Simulation summary

According to r2SCAN+rVV10 with HSE06 band edges, a dysprosium-on-rubidium substitution in rocksalt RbH (remark: further charges may be stable) has a zero-phonon transition energy for hole capture by the q = +1 defect of 2.67 eV, a relaxation energy for hole capture in charge state +1 of 0.48 eV, a mean phonon energy ħω for hole capture at q = +1 of 101 meV, a classical nonradiative hole-trapping barrier (defect charge +1 before capture) of 2.49 eV, a photoluminescence peak energy for radiative recombination of a valence-band hole with the defect in charge state +1 of 2.19 eV and a 300 K emission peak width (FWHM) for capture of a VBM hole by the +1 charge state of 0.53 eV.

At the HSE06 level, a tellurium vacancy in orthorhombic MgHg₂Te₃ in Cmc2₁ (8b site (0.16, 0.33, 0.87)) (remark: further charges may be stable) shows an ε(0/2+) − Ev of 0.67 eV and an Ec − ε(0/2+) of 0.46 eV.

According to r2SCAN, orthorhombic TmPtSi(101) surface in Pnma (Tm₂PtSi termination above Pt) has a surface energy σ of 1.4 J m⁻².

According to r2SCAN, the Al–Ni exchange defect in cubic Y₃Ni₆Al₂ in Im-3m (charge: 0) has a ΔE for site exchange of a nearby atom pair of 1.10 eV.

According to r2SCAN, the (100) surface of NiCr2S4 in C2/m (ending in half a plane of Ni over S) has a directionally averaged tensile surface stress of 0.6 N/m.

At the HSE06 level, a cobalt-on-magnesium substitution in tetragonal ordered Mg₀.₂₅Cd₀.₇₅Te in I-42m shows an ε(1-/0) − Ev of 1.87 eV and an Ec − ε(1-/0) of 0.15 eV.

At the r2SCAN with HSE06 band edges level, antisite tellurium on the yttrium sublattice in rhombohedral Y₆TeO₁₂ in R-3 (defect formation energy minimized over growth conditions) (remark: further charges may be stable) shows a formation energy with the Fermi level at midgap of 0.39 eV.

According to r2SCAN, monoclinic La₄Co₂Sn₅(20-1) surface in C2/m (half a layer of Sn termination above La) has an outward displacement of the outermost Sn atoms relative to the slab centre of -0.28 Å.